HSE06//r2SCAN+rVV10 run on a rearranged form of fluorinated monoclinic HfO2(-111), with F, after adsorbing 1.5 HF per nm², 1.31 nm² cell (remark: a rebuilt layer, which a real surface needn't reach) finished: vacuum-level shift ΔE_vac from the unmodified surface, with the slab-interior potential as reference = -0.32 eV
TASK on r2SCAN geometries run on Si3Ge (P-4m2) doped with nitrogen to 3.8×10²⁰ cm⁻³ (1.04% of the silicon sites), ordered alloy, periodic array of neutral dopants, site next to 4 Si, undoped r2SCAN lattice, site symmetry m, no SOC (remark: not checked against measurements; another form is close in energy, and other methods may prefer it) finished: N-projected weight of the conduction-band edge = 0.0 %, minority-spin CBM minus majority-spin CBM = 0.011 eV
r2SCAN ΔSCF run on amorphous In-Zn-O with In:Zn = 1:2, pristine, quenched model 3 (remark: such values missed their lab check; a learned potential made the glass) finished: change in the mean O 1s − In 3d binding energy difference relative to crystalline In2O3 = -0.01 eV, change in the mean O 1s − Zn 2p binding energy difference relative to crystalline ZnO = -0.45 eV
r2SCAN run on MgO, defect pair of oxygen-site nitrogen and oxygen-site nitrogen, charge +4, C2v symmetry, local vibrational mode: the only one, mainly a stretch of N-N finished: fractional contribution to the mode's kinetic energy from the defect's other nitrogen atom = 0.51, mode kinetic energy fraction on one of the two defect N atoms = 0.49, angle between ⟨110⟩ and the displacement of the other of the two N atoms in the defect = 1 deg
r2SCAN run on cubic Cu (Fm-3m), (100) cleavage through a layer of substitutional Zr on Cu sites, Zr coverage 3.92 atoms nm⁻² or 1 per 4 primitive 1×1 cells, no net cell charge, cleavage through a 1.79 Å interlayer gap finished: unrelaxed E_sep (opening δ = 0.25 Å) = 0.238 J m-2, unrelaxed E_sep (opening δ = 0.45 Å) = 0.631 J m-2, unrelaxed E_sep (opening δ = 0.61 Å) = 0.988 J m-2, unrelaxed E_sep (opening δ = 0.65 Å) = 1.078 J m-2, unrelaxed E_sep (opening δ = 0.9 Å) = 1.623 J m-2, unrelaxed E_sep (opening δ = 1.4 Å) = 2.469 J m-2
harmonic transition-state theory on optB88-vdW//rev-vdW-DF2 run on the reaction Si3H8* → SiH3SiH2SiH2* + H* on Si-terminated Mo3Si(110) precovered with 3.7 N(CH3)2 per nm², 1.35 nm² cell (remark: the same calculation in rev-vdW-DF2 missed its lab check on clean surfaces' barriers; the layer rearranges into a higher form than its reference, and a lower one may exist; the search may have missed a lower arrangement of the layer) finished: log₁₀(k_−1/s⁻¹), reverse step, per site with θ = 1 for each reacting adsorbate, T = 300 °C = 8.5, base-10 logarithm of the reaction probability per incident gas molecule at 300 °C, if not blocked by the layer = 0.0
r2SCAN ΔSCF run on amorphous In-Ga oxide (In:Ga = 1:2), O atom (neighbours Ga at 1.78 Å (which has 4 O), In at 1.97 Å (4 O); 2.92 Å from the defect) at an O vacancy (charge 0; the missing O was bonded to 2 In and 1 Ga; nearest metals In at 1.8 Å, Ga at 1.8 Å, In at 2.5 Å, Ga at 3.6 Å and Ga at 3.6 Å) (remark: not checked against measurements; a learned potential made the glass) finished: E_B(O 1s) − ⟨E_B(O 1s, defect-free film)⟩ = -0.54 eV
r2SCAN+rVV10 run on antipolar orthorhombic HfO2 (space group Pbca) in which aluminum substitutes for 6.25% of the cations and hydrogen for 3.12% of the anions, fully relaxed Hf30Al2O62H2 supercell, one special quasi-random structure (remark: not checked against measurements) finished: energy difference from the polar Pca2_1 phase, E − E(Pca2_1) = -0.9 meV per formula unit
harmonic transition-state theory on RPBE//rev-vdW-DF2 run on CH3CH(CH3)OH(ads) → CH3CH(CH2)OH(ads) + H(ads) on Mo(110) at a C6H6 precoverage of 1.7 nm⁻², surface cell area 1.75 nm² (remark: any barrier to entering the layer is left out; may be too fast, as any rise to the separated fragments isn't counted) finished: base-10 logarithm of the reaction probability per incident gas molecule at 300 °C, if not blocked by the layer = -16.1
PBEsol on HSE06 geometries run on GaN, defect pair of gallium-site silicon and gallium-site manganese, charge +1, spin 2, about Cs symmetry, nucleus: Si with 4 N at 1.75 to 1.79 Å, part of the defect, 3.2 Å from the atom with the most spin finished: Voronoi spin population of the atom = 0.012 electrons
r2SCAN run on trigonal Nb2N (P-31m), Ge_{i} diffusion (remark: not checked against measurements; a lower, disordered structure isn't counted) finished: migration energy in the (001) plane = 2.06 eV, migration energy for three-dimensional diffusion = 3.13 eV, highest saddle-point energy along the Ge diffusion path relative to bulk Ge = 6.12 eV, relative energy of the true interstitial configuration, referenced to the most stable configuration with the atom on a host site = 0.66 eV, migration barrier for purely interstitial diffusion, without occupying a host lattice site = 1.40 eV
HSE06 run on a Ga vacancy near the interface of pseudomorphic Al0.5Ga0.5N on GaN(0001), 1.0 Å into the GaN from interface 1, the Ga face, (0001), of GaN against Al0.5Ga0.5N, at a site bonded to 4 N (remark: one site in one model) finished: net spin magnetic moment in charge state -3 = 0.00 Bohr magnetons, d(N–N), shortest across the vacancy in the -3 charge state = 3.48 angstrom
r2SCAN+rVV10 run on organosilicate glass (SiCOH) with one methyl group to each Si (modelled as Si22C22O33H66), one Kr atom, at one cell's bottleneck, centred 1.63 Å from the nearest atom of the undisturbed glass, closest contact Kr to H 2.71 Å, at the transition state (remark: the glass is a bond-switching model) finished: highest harmonic eigenfrequency of the guest with the glass immobilised = 90 1/cm, harmonic vibrational frequency of the guest's 2nd highest mode with the glass atoms frozen = 70 1/cm
ωB97M-V/SMD//B3LYP-D4 run on second saddle point on the aqueous acid-hydrolysis pathway of the Si-N bond in Si(NH2)3-NH2, a Si3N4 cluster model, with H3O⁺, 1 further explicit water, etchant at 1 mol/L, associative path; at this point: 2 H transfers finished: Si–N(leaving group) Wiberg bond index = 0.43, IAO-derived charge of the silicon center = 1.73 e, leaving-nitrogen IAO charge = -0.77 e
r2SCAN+rVV10 on rescaled rev-vdW-DF2 geometries run on TiN(100) with one Ti at 0.2 Å depth replaced by Zr (remark: the same calculation in rev-vdW-DF2 missed its lab check on pure metals) finished: E_sub (Zr replacing Ti, solid Zr and Ti as references) = -0.07 eV, solute segregation energy (zero at the corresponding site 4.2 Å deep, negative where this site is more stable) = -0.64 eV
HSE06 run on InAl3As4 (P-43m), Rh on In's site, an ordered alloy finished: r_min(Rh–As), charge state q = +2 = 2.38 angstrom, distance of the Rh atom from the lattice site, charge +2 = 0.03 angstrom, r_min(Rh–As), charge state q = +1 = 2.40 angstrom, distance of the Rh atom from the lattice site, charge +1 = 0.08 angstrom, r_min(Rh–As), charge state q = 0 = 2.43 angstrom, distance of the Rh atom from the lattice site, charge 0 = 0.01 angstrom